Simulation summary

compound & symmetry & method & mean atomic volume [Å³ per atom] \\
\hline
ordered CdTe0.5Se0.5 & No. 115 & PBEsol & 31.1 \\